Calculated properties

compound	symmetry	method	plasma frequency [eV]	rms Fermi velocity [×10⁵ m/s]	resistivity times mean free path [×10⁻¹⁶ Ω m²]	lowest plasma frequency [eV]	highest plasma frequency [eV]	resistivity times mean free path along best axis [×10⁻¹⁶ Ω m²]
monoclinic Cr₆Ti₇	C2/m, No. 12	r2SCAN meta-GGA	1.35	1.16	33.9	0.90	1.58	26.9
Eu4As2O	I4/mmm	r²SCAN+rVV10	0.49	1.83	392	0.47	0.50	385
rhombohedral Zn₂Ag₄MgSr	R-3m, No. 166	r2SCAN meta-GGA	6.49	9.37	11.6	4.80	7.18	9.69
orthorhombic Au₃Ag₂Pd₃	Immm, No. 71	r2SCAN meta-GGA	5.23	8.87	16.7	4.87	5.85	13.5
rhombohedral Al₃CrHf₂	R-3m, No. 166	r2SCAN meta-GGA	2.28	2.39	24.2	2.10	2.62	19.8
orthorhombic Zn₆Au₅Cu	Immm, No. 71	r2SCAN meta-GGA	8.25	13.3	9.86	7.92	8.57	9.18
tetragonal Zn₃PdY₄	P4/mmm, No. 123	r2SCAN meta-GGA	3.75	4.02	15.1	2.97	4.08	13.2
orthorhombic MoTi₂Hf	Immm, No. 71	r2SCAN meta-GGA	4.11	3.45	10.9	3.15	4.71	8.14